Within HSE06 ΔSCF on r²SCAN geometries, the complex formed by a substitutional sulfur impurity at the phosphorus site and a substitutional cadmium impurity at the gallium site in GaP (charge 0, atom: S with 3 Ga at 2.39 Å and 1 Cd at 2.61 Å, part of the defect) (remark: such values missed their lab check, which had only other elements; one k-point can split like atoms by about 0.3 eV) is found to have a S 2p binding energy minus that of sulfur substituting for phosphorus in charge state +1 of -0.55 eV.

Within r²SCAN+rVV10, the reaction O-H* + O-SnI3* → (O)2SnI2* + HI (later ligand exchange; following O-H* + SnI4 → O-SnI3* + HI; the grafted Sn is bonded to one O of the surface) on OH-functionalized amorphous SiO₂ (4.1 groups/nm²) (cell area 1.45 nm²) (remark: one patch of a glass that a learned potential made) is found to have a ΔZPE of the activation barrier of -0.16 eV and a zero-point correction to ΔE_rxn to the separated products of -0.16 eV.

Within PBEsol on HSE06 geometries, the complex formed by a substitutional zirconium impurity at the hafnium site and a substitutional scandium impurity at the hafnium site in ferroelectric orthorhombic HfO₂ (charge 0, spin 1/2, about C1 symmetry, nucleus: Zr with 7 O at 2.02 to 2.29 Å, part of the defect, 3.73 Å from the atom with the most spin) (remark: the electron may be partly the host's own) is found to have a ⁹¹Zr nuclear quadrupole coupling constant (NQCC) of 20.4 MHz and a net unpaired spin inside the atomic Voronoi polyhedron of -0.001 electrons.

Within r²SCAN+rVV10//rev-vdW-DF2, the CH₃Br adsorbate on W(110) (remark: the same calculation in rev-vdW-DF2 missed its lab check) is found to have a binding energy to the surface (negative if bound) of -1.00 eV and a formation energy (gas-phase references: CH₄, HBr, H₂) of -0.16 eV.

Within r²SCAN with semicore states, an O atom (bonded to 1 In and 2 Ga at 1.81 to 2.08 Å) in amorphous oxide with a metal composition of In:Ga:Zn = 3:2:1 (melt-quench model no. 5, without defects) (remark: such values missed their lab check; a learned potential made the glass) is found to have a ¹⁷O QCC (C_Q) of 5.52 MHz.

Within r²SCAN+rVV10, the band of the Hf-O stretch of O bonded to two Al and Hf (mixed with the Al-O stretch of O bonded to two Al and Hf; one mode per cell) at the reacting site before the step O-H* + O-HfCl3* → (O)2HfCl2* + HCl (earlier: HfCl4 binds at O-H and loses Cl as HCl) on surface-hydroxylated α-Al₂O₃(0001) with bridge-bonded OH at an areal density of 15.3 nm⁻² (1.4 nm² surface cell) (remark: such values missed their lab check in r2SCAN+rVV10) is found to have a harmonic frequency of 759 1/cm.

An O atom (of a hydroxyl; neighbours Ga at 1.84 Å (which has 4 O), Ga at 1.95 Å (5 O); H at 0.977 Å; 0.98 Å from the defect) at interstitial H (charge +1; as a hydroxyl; nearest metals Ga at 2.4 Å, Ga at 2.4 Å, Ga at 2.8 Å, Zn at 2.9 Å and Ga at 3.0 Å) in amorphous Ga-Zn mixed oxide with a molar Ga-to-Zn ratio of 5:1 (broadened by 1 eV, energy scale aligned to the experimental peak of ZnO) was studied in r²SCAN with a full core hole (remark: such values missed their lab check; a learned potential made the glass), where its O K-edge absorption onset at a cross section of 0.25 Mb equals 534.45 eV, its E_centroid (O K-edge XAS, 528–548 eV) equals 539.79 eV, its position of the 1st of 2 absorption peaks at the O K edge equals 536.4 eV and its O K-edge XAS peak position (peak 2 of 2) equals 542.0 eV.

Within r²SCAN+rVV10, a zero-bias junction of FE ZrO₂(001) (Pca2_1) with Ti-terminated TiN(111) on both sides (8 cation planes thick, rock-salt TiN strained to fit the film, abrupt single-domain model, polarization counted from cubic fluorite, with 1/2 O removed for each outermost cation at its top interface) (remark: not checked against measurements; a band edge is near the Fermi level in r2SCAN+rVV10, so carriers may spill into the film; electrons in the film probably pin an interface's barrier; such voltages were far off in lab checks, mostly with the wrong sign) is found to have a built-in bias Vbi (TE minus BE electron barrier, D = 0) of -0.23 V.

Within rev-vdW-DF2, CH₂CCHNCH₂ on θ-CuAl₂(101), Al/Cu termination is found to have a zero-point energy change on adsorption (ΔZPE) of 0.04 eV, a net QTAIM charge on the adsorbate of -2.44 e, a ΔΦ (after minus before adsorption) at one adsorbate per 1.41 nm² of -0.27 eV and a highest adsorbate normal-mode frequency (harmonic approximation) of 2985 1/cm.

Within HISS + one-dimensional multiphonon theory with HSE06 coupling, the complex formed by an interstitial carbon atom and aluminum on a lattice site in Si (spin state with total moment 1 μB for defect charge 0 and 0 μB for defect charge -1, metastable form of the defect at charge 0) (remark: from an extrapolated curve; other routes probably dominate; such values missed their lab check badly, and real capture can be far faster) is found to have a direct NMP hole capture cross section, 300 K, charge state -1 of 2.2e-23 cm².

Within rev-vdW-DF2, the reaction Si₂H₆* → 2 SiH₃* on Si-terminated Mo₃Si(110) precovered with 3.7 N(CH₃)₂ per nm² (supercell area of 1.35 nm²) (remark: this method missed its lab check on clean surfaces' barriers; the layer rearranges into a higher form than its reference, and a lower one may exist; the search may have missed a lower arrangement of the layer) is found to have a transition-state energy relative to the separately adsorbed products of 0.14 eV and an apparent activation barrier, referenced to the gas-phase reactant of -1.19 eV.

Within ωB97M-V/SMD//B3LYP-D4 with no outer waters, aqueous [Ta(C6H6NO6)(OH)2(H2O)] (pentagonal bipyramidal, singlet, ligand bound by 1 amine N and 3 carboxyl O; ligand, in any protonation state: nitrilotriacetate) is found to have a smallest Wiberg index between tantalum and a coordinated carboxyl oxygen of 0.51, a max WBI(Ta–O_carboxyl) of 0.60, a Ta–N(amine) Wiberg bond index of 0.37, a smallest Wiberg bond order among the Ta–OH bonds of 0.89, a highest Wiberg bond index (WBI) between Ta and a hydroxide ligand of 1.04 and a Wiberg bond index (WBI) of the Ta–water bond of 0.39.

the IrCl(CO)* → IrCl* + CO* step on a mixed Al/Ir-terminated IrAl(110) slab carrying 4.9 co-adsorbed I per nm² (supercell area of 1.02 nm²) was studied in r²SCAN+rVV10//rev-vdW-DF2 (remark: the same calculation in rev-vdW-DF2 missed its lab check on clean surfaces' barriers), where its reaction barrier measured from the adsorbed reactant equals 1.85 eV, its transition-state energy relative to the separately adsorbed products equals 2.21 eV and its transition-state destabilization relative to the clean surface, both energies referenced to the gas (positive = less stable) equals 1.41 eV.

An O atom (bonded to 2 Ga and 1 Zn; 2.74 Å from the defect) at an O vacancy (charge 0; the missing O was bonded to 2 Ga and 1 Zn; nearest metals Ga at 1.6 Å, Ga at 1.9 Å, Zn at 2.6 Å, Ga at 3.0 Å and Ga at 3.1 Å) in amorphous oxide with a metal composition of In:Ga:Zn = 1:2:1 was studied in HSE06 on r²SCAN geometries (remark: such values missed their lab check; a learned potential made the glass), where its ¹⁷O QCC (C_Q) equals 5.89 MHz.

Al(CH₃)₂Cl on Al-terminated Al₃Ta(110) with a preadsorbed N(CH₃)₂ density of 3.6 × 10¹⁴ cm⁻² (supercell area of 1.4 nm²) was studied in RPBE//rev-vdW-DF2 (remark: the same calculation in rev-vdW-DF2 missed its lab check on clean surfaces), where its binding energy to the surface (negative if bound) equals 1.10 eV and its adsorption energy penalty vs. the clean surface (positive = weaker binding) equals 1.72 eV.

Within CCSD(T)//ωB97X-D3(BJ), the exchange reaction Ti(CH₃)Cl₃(g) + SiH₂I₂(g) → Ti(CH₃)Cl₂I(g) + SiH₂ClI(g) (remark: not checked against measurements) is found to have an enthalpy change of the reaction at 298 K of -3.7 kJ/mol.

Within rev-vdW-DF2 with HSE06 band edges, a substitutional silicon impurity at the antimony site in stibnite Sb₂S₃ (Wyckoff 4c, CN = 5 (S), d_avg = 2.70 Å, μi = μi(elemental phase)) (remark: not checked against measurements) is found to have a defect formation energy at mid-gap of -0.01 eV and a favoured charge state with the Fermi energy at the middle of the band gap of 1 e.

Within r²SCAN+rVV10, Si2Cl6 adsorbed on chlorinated rutile TiO2(110), with 2.6 terminal Cl and 2.6 bridging Cl per nm² (coverage 0.87 per nm², intact) is found to have a deformation energy of the surface of 0.01 eV, an adsorbate preparation energy of 0.02 eV, an interaction term of the adsorption energy, with adsorbate and surface in their deformed geometries of -0.69 eV and an adsorption energy contribution from nonlocal vdW correlation of -0.50 eV.

Within PW6B95-D3(BJ) on a saddle from the learned potential OrbMol-v2, the gas-phase insertion IrH(PF3)4 + SiH2 → Ir(SiH3)(PF3)4 (remark: not checked against measurements; DFT didn't confirm this saddle) is found to have a relative electronic energy ΔE of the singlet TS (separated reactants as zero) of 24.7 kJ/mol.

Gold diffusion by exchange with a vacancy in hexagonal NbSi₂ [P6₂22, hexagonal] (occupying the Si lattice site, associated with a missing Si atom) was studied in r²SCAN (remark: not checked against measurements), where its solute–vacancy binding energy (positive = attractive) equals 0.27 eV.

a 4-atom Au cluster on monolayer MoSe2 (unreacted with the surface) was studied in rev-vdW-DF2 (remark: the same calculation in r2SCAN+rVV10 missed its lab check; the flat form isn't level), where its total energy difference, heaped or upright configuration minus flat-lying configuration equals -0.86 eV.

Within r²SCAN+rVV10, cubic zinc blende Al₀.₆₇Sc₀.₃₃N with P replacing 4.17% of the anions (fully relaxed, single Al₃₂Sc₁₆P₂N₄₆ SQS) is found to have an effective coordination number of aluminum of 3.8, an average bond length of Al of 1.915 angstrom, an effective coordination number of scandium of 4.0, an average bond length of Sc of 2.085 angstrom, an effective coordination number of nitrogen of 3.8 and an average bond length of N of 1.953 angstrom.

Within rev-vdW-DF2, an ordered monolayer of the carboxylic acid C7HF5O2 (R-COOH → RCOO* + ½ H2, R = pentafluorophenyl) on pristine (111) facet of Pt (3.75 molecules/nm², 2 per cell) (remark: not checked against measurements) is found to have an average reaction energy per adsorbate (uncoated surface and gas as reference, negative = favourable) of -0.73 eV, a ΔE_rxn per unit area (vs uncoated surface + gas, negative if exothermic) of -2.7 eV/nm² and a substrate work function before coating of 5.99 eV.

Within RPBE//rev-vdW-DF2, the reaction Al(CH3)2(Cp)* → Al(CH3)(Cp)* + CH3* on Al-terminated Ni2Al3(10-11) (remark: this method puts whole depositions too far uphill; an adsorbate's ring lies on the surface, and has nearly left its metal) is found to have a ΔE of reaction with adsorbates at infinite separation of -0.32 eV.